Computed values

As_i in sapphire (Al2O3) was studied in DD-RSH-CAM (remark: a lower state may be missing; the host's gap may be too wide; this method missed its lab check), where its (+3/+1) CTL above the VBM equals 5.52 eV, its (+3/+1) CTL below the CBM equals 4.46 eV, its (+1/-1) CTL above the VBM equals 7.15 eV and its (+1/-1) CTL below the CBM equals 2.83 eV.
Within LDA, SrTiO3 with the perovskite structure ((111) film clamped to the lattice of SrRuO3, space group C2/c, pseudocubic axes a ≤ b ≤ c) (remark: the same calculation in PBEsol on the r2SCAN+rVV10 structure missed its lab check; its symmetry isn't settled) is found to have an electronic contribution to the permittivity along a of 6.36, a b-axis optical permittivity of 6.34 and a high-frequency dielectric constant along c of 6.34.
Within rev-vdW-DF2//r2SCAN+rVV10, the reaction GaCl3 → GaCl2* + Cl* at a full inhibitor layer of butanethiol (bound by BuSH → C4H9S* + ½ H2; 5.9 per nm²), less one molecule per cell, on clean Mo(110) (1.54 nm² cell) (remark: not checked against measurements; other bonds change too; the inhibitors move aside, over an unknown barrier) is found to have an adsorbed-product state energy with respect to the isolated reactants of -2.99 eV.
An N atom (in a molecule with no bond to the surface; bonded to 2 C and Si; accepting an H bond from O) of intact adsorbed SiMe2(NMe2)2 on α-cristobalite SiO2(101) surface with 4.9 single silanol groups per nm² (coverage 0.61 per nm²) was studied in r2SCAN ΔSCF on r2SCAN+rVV10 geometries (remark: its lab check passed, but had no case like this), where its N 1s binding energy (referenced to the vacuum level of the adsorbate-free surface, calibrated to one measured line) equals 404.42 eV.
Within r2SCAN-D4/SMD//B3LYP-D4 with no outer waters and a literature proton hydration energy, the ionization of [Ta(C2O4)(OH)3(H2O)] in water to its conjugate base [Ta(C2O4)(OH)4]⁻ and H⁺ (ligand, in any protonation state: oxalate) (remark: the same calculation in ωB97M-V/SMD missed its lab check; the method's mean absolute error on like measurements is 4.0 log units) is found to have a dissociation constant (pKa, 25 °C) of 0.8.
The etch step (*Si)(*SiH)SiF2 + HF(g) → (*SiH)SiF3 + *SiH (HF breaking the Si-Si back bond; once the site has reacted with 1 HF) on Si(110) surface with each topmost Si atom bonded to one H atom (1.25 nm² cell) was studied in RPBE//r2SCAN+rVV10 (remark: not checked against measurements), where its reactant adsorption energy (negative if bound) equals -0.07 eV and its energy of the product state with respect to the non-interacting reactants equals -1.85 eV.
Within r2SCAN on HSE06 geometries, a nearest-neighbor V_N–V_B pair in cubic BN (F-43m, No. 216) (charge +1, spin 1/2, about Cs symmetry) is found to have a net spin magnetization summed over all B sites of -0.02 electrons and a net spin magnetization summed over all N sites of 1.02 electrons.
The reaction TiCl* + F* + HCl(g) → TiCl2* + HF(g) at a top Ti atom (originally bonded to 4 O and 2 F) on fluorinated anatase TiO2 (101) slab with 10.3 F atoms per square nanometre (1.16 nm² cell) was studied in RPBE//r2SCAN+rVV10 (remark: not checked against measurements; a state may be metastable), where its ligand uptake energy (negative = exothermic) equals 0.57 eV.
Within r2SCAN with half a core hole, an O atom (neighbours Zn at 2.00 Å (which has 4 O), Zn at 2.02 Å (4 O), Zn at 2.09 Å (4 O), In at 2.20 Å (6 O); 3.44 Å from the defect) at an O vacancy (charge 0; the missing O was bonded to 1 In and 3 Zn; nearest metals In at 1.7 Å, Zn at 1.7 Å, Zn at 1.7 Å, Zn at 2.6 Å and Zn at 3.3 Å) in a-In-Zn-O (cation ratio In:Zn = 1:1) (remark: such values missed their lab check; a learned potential made the glass) is found to have a chemical shift of the O K absorption edge onset vs. the same atom with the defect absent of 0.30 eV and a defect-induced shift of the same atom's O K-edge absorption centroid of -0.14 eV.
The reaction N-H* + HfCp(NMe2)3 → N-Hf(C5H5)(NMe2)2* + HNMe2 (HfCp(NMe2)3 = (cyclopentadienyl)tris(dimethylamido)hafnium) at a full inhibitor layer of benzotriazole (bound by benzotriazole + NH2* → C6H4N3* + NH3; 3.4 per nm²), less one molecule per cell, on amorphous Si3N4 with 4.3 NH2 and 4.3 NH per 100 Å² of surface (1.16 nm² cell, gas at 10 Pa) was studied in transition-state theory on ωB97M-V//r2SCAN+rVV10 (remark: not checked against measurements; its edge-sharing tetrahedra may be unusually reactive; one patch of a glass that a learned potential made; the slab has a lower form; with estimated vibrations), where its Arrhenius activation energy for reaction from the adsorbed state (250 °C) equals 1.61 eV, its lg(k/s⁻¹) for the reaction starting from the adsorbed state, 250 °C equals -6.5, its log10 kr (reverse reaction, kr in s⁻¹) at 250 °C equals 8.3 and its log10 of the reactive sticking coefficient at 250 °C equals -15.1.
The etch reaction ZrF4(s) + 3 NH3(g) → ZrF(NH2)3(g) + 3 HF(g) of bulk solid ZrF4 (C2/c) was studied in ωB97M-V//r2SCAN+rVV10 (remark: only r2SCAN+rVV10 has a lab check's verdict), where its overall reaction energy, normalised to the number of atoms removed equals 6.37 eV.
Within HSE06 on r2SCAN geometries, an extra In atom in hydrogenated amorphous silicon, with 10% H (mean over cells' lowest sites) (remark: not checked against measurements; a learned potential made the glass; charge or spin leaves the guest in some cells; inside a band) is found to have a (+3/+1) CTL above the VBM of -0.17 eV.
the reaction ring-C6* → chain-C6* on Si-terminated NbSi2(10-12) (chain-C6: a chain of bare carbon atoms, ring-C6: a ring of bare carbon atoms) was studied in optB88-vdW//rev-vdW-DF2 (remark: not checked against measurements; the surface itself rearranges), where its reaction energy with each species adsorbed separately equals -0.99 eV.
Within LDA, (Ca, Ta)-codoped w-AlN with Ca on 33.3% and Ta on 16.7% of cation sites (stress-free, one quasi-random Al24Ca16Ta8N48 cell) is found to have a longitudinal acoustic velocity along c (open circuit) of 5.73 km/s.
Within harmonic transition-state theory on rev-vdW-DF2, CH2NH_ads → CHNH_ads + H_ads on aluminum-terminated RuAl(100) (remark: this method missed its lab check on barriers) is found to have a log₁₀ of the forward rate constant kf (s⁻¹) at 200 °C of 7.8, a log₁₀ of the forward rate constant kf (s⁻¹) at 300 °C of 8.7, a log₁₀ of the forward rate constant kf (s⁻¹) at 400 °C of 9.4, a log10 of the backward rate constant in site⁻¹ s⁻¹ at 300 °C and unit coverages of 9.9 and a log10 γ at 300 °C, γ = reaction probability per gas-surface collision of 0.0.
Within rev-vdW-DF2, N2O* → N2* + O* on Ir(111) is found to have a transition-state N–O bond length for the bond being broken of 1.50 Å, an abs(ν_imag) at the TS, rigid slab of 456 cm⁻¹, a net Bader charge of the adsorbate at the transition state of -0.70 e and a ZPVE correction to the forward barrier height of -0.03 eV.
Sn-doped t-HfO2 (P42/nmc, 25% Sn on cation sites) (stress-free, one quasi-random Hf24Sn8O64 cell) was studied in r²SCAN (remark: not checked against measurements; the tetragonal cell is distorted, and is tetragonal only on average), where its min(apc, bpc, cpc) equals 5.063 Å, its pseudocubic lattice parameter bpc, with apc ≤ bpc ≤ cpc equals 5.080 Å and its long-axis lattice parameter of the pseudocubic cell equals 5.313 Å.
the dissociative attachment of a free electron to CBr2I2 (gas phase, products CBr2I⁻ and I) was studied in CCSD(T)//ωB97X-D3(BJ) (remark: not checked against measurements), where its reaction threshold energy from thermochemistry at 0 K equals -0.80 eV.
Within binary-encounter-Bethe (BEB) theory on Hartree-Fock orbitals with an ωB97M-V threshold, gaseous BaH2 (name: barium dihydride) (remark: not checked against measurements; too low, as an outer core shell is left out) is found to have a σ_max (total electron-impact ionization) of 7.81 Å² and an electron energy at which the ionization cross section peaks of 35 eV.
Within PBE0-D3(BJ), gaseous TaCl4(OMe) is found to have a shortest centre–ligand Ta–Cl bond length of 2.277 Å, a longest Ta–Cl coordination distance at the Ta center of 2.334 Å, a central-atom-to-ligand Ta-O distance of 1.842 Å, a central Ta atomic charge from intrinsic atomic orbitals of 1.41 e and a net atomic charge of the central tantalum atom by Bader partitioning of 2.69 e.
the deposition of Rh(s) from Rh(CH2CHCH2)3(g) and 3/2 CH3CH(CH3)OH(g), releasing 3/2 CH3C(CH3)O(g) and 3 CH3CHCH2(g) was studied in ωB97M-V with measured sublimation enthalpies (remark: this method missed its lab check), where its ΔH_rxn(298 K) equals -1.63 eV.
O on N's site next to a vacancy of N in Si2N2O (Cmc21) (charge -1, spin 1/2, about C1 symmetry, nucleus: Si with 1 O at 1.63 Å and 3 N at 1.71 to 1.73 Å, 5.26 Å from the atom with the most spin) was studied in r2SCAN on HSE06 geometries (remark: the isotropic part lacks core polarization), where its isotropic ²⁹Si hyperfine parameter A_iso equals -29.8 MHz and its ²⁹Si dipolar hyperfine coupling T (A∥ = a_iso + 2T) equals -2.11 MHz.
An In atom (bonded to 4 O; 2.84 Å from the defect) at an O vacancy holding two H (charge +2; as one H on metal and a hydroxyl; the missing O was bonded to 2 Ga and 1 Zn; nearest metals Ga at 1.8 Å, Zn at 1.9 Å, Ga at 2.4 Å, In at 2.8 Å and Zn at 3.6 Å) in InGaZnO4 (amorphous, quench rate = 270 K/ps) was studied in HSE06 on r2SCAN geometries (remark: such values missed their lab check, which had only other elements; a learned potential made the glass; includes a lasting rearrangement of the glass), where its ¹¹⁵In quadrupole coupling C_Q (eQV_zz/h) equals 212 MHz.
the reaction C6H6* → cyclo[CCHCHCHCHCH]* + H* on Si-terminated tetragonal MoSi2(112) was studied in r2SCAN+rVV10//rev-vdW-DF2 (remark: not checked against measurements), where its reaction energy with each species adsorbed separately equals -0.42 eV.